DFT results

PET-OMAD-S+D3(BJ) (machine-learned potential) run on In6SbP3As2 (P3m1) finished: bulk modulus = 61 GPa